Calculated properties

Q: What does r2SCAN+rVV10 give for the band of the Mo-O stretch of O bonded to Al and Mo (one mode per cell) at the reacting site before the step O-MoF5* + H2O → O-MoF4(OH)* + HF (earlier: MoF6 binds at O-H and loses F as HF) on hydroxylated α-Al2O3(0001), with 15.3 bridging OH per nm² (1.4 nm² cell) (remark: not checked against measurements)?
A: The I<sub>IR</sub> per cell (E ⊥ surface) is 160 km/mol.

Q: What does HSE06 on r2SCAN geometries give for an O atom (bonded to 2 In, 1 Ga and 1 Zn; 3.27 Å from the defect) at interstitial H (charge -1; as a hydroxyl; nearest metals Ga at 2.6 Å, Ga at 2.6 Å, Zn at 3.1 Å, Zn at 3.1 Å and Zn at 3.2 Å) in melt-quenched amorphous InGaZnO<sub>4</sub> (quench rate 3 K/ps) (remark: such values missed their lab check; a learned potential made the glass; metals trap two of the electrons, and in HSE06 such forms are almost never as stable as charge +1; includes a lasting rearrangement of the glass)?
A: The ¹⁷O quadrupole coupling constant (C_Q) is 3.95 MHz.

Task: estimate the r2SCAN + T-matrix and Boltzmann transport result for C on Mg's site in MgO (Fm-3m) (charge -2, 2 unpaired electrons, C relaxed off the site, like an interstitial beside a vacancy, no free-carrier scattering) (remark: this method missed its lab check on dopants that give free carriers; the defect's scattering is probably a little low; leaves out scattering by the defect's spin or reorientation).
Answer: k<sub>L</sub> (300 K, defect conc. 1e17 cm⁻³) 53.7 W m-1 K-1, phononic thermal conductivity at 300 K with 1 × 10¹⁸ defects per cubic centimeter 53.3 W m-1 K-1, k<sub>L</sub> (300 K, defect conc. 1e19 cm⁻³) 49.5 W m-1 K-1, κ<sub>latt</sub>(300 K) at a defect concentration of 1×10²⁰ cm⁻³ 32.0 W m-1 K-1 and κ<sub>L</sub> at 300 K with 1 × 10²¹ defects/cm³ 11.7 W m-1 K-1

Task: estimate the RPBE//r2SCAN+rVV10 result for the removal of one surface atom as GaCl3(g) on Cl-covered GaAs(110) at a coverage of 3.0 Cl atoms/nm², starting from the clean surface (periodic surface cell, 1.35 nm² in area) (remark: not checked against measurements; a rebuilt layer, which a real surface needn't reach; an upper bound).
Answer: ΔE<sub>removal</sub> at the most favorable site found, with any ligands drawn from the surface 2.51 eV

Task: estimate the ωB97M-V//ωB97X-D3(BJ) result for the gas-phase reaction SiCl<sub>4</sub> + CH<sub>3</sub>CH(CH<sub>3</sub>)OH → SiCl<sub>3</sub>OCH(CH<sub>3</sub>)<sub>2</sub> + HCl (remark: this method missed its lab check on activation energies; part of the path wasn't followed, so the barrier may be higher).
Answer: enthalpy of activation at 298 K (singlet pathway, from separated reactants) 53.0 kJ mol⁻¹

Q: What does DFT (LDA) give for wurtzite GaN with Ca on 25% of the cation sites and Ta on 12.5% of the cation sites (stress-free, one quasi-random Ga30Ca12Ta6N48 cell) (remark: the same calculation in r2SCAN+rVV10 missed its lab check)?
A: The high-frequency dielectric constant perpendicular to the c axis is 6.35 and the ε<sub>zz</sub>^∞ (z ∥ c) is 6.38.

Task: estimate the rev-vdW-DF2 result for the reaction TiI4* → TiI3* + I* on Si-terminated C54-TiSi2(111) precovered with 17.6 Ti per nm² (1.36 nm² cell) (remark: this method missed its lab check on clean surfaces' barriers).
Answer: transition-state energy referenced to the vapor-phase reactant -6.28 eV

Q: What does r2SCAN+rVV10 give for W6 cluster adsorbed on clean TiN(100) (prior to any reaction with the substrate) (remark: this method missed its lab check; a larger cell may hold a lower, longer shape; the program warned about an electronic state)?
A: The energy of the heaped or upright form less the flat-lying form is 0.23 eV.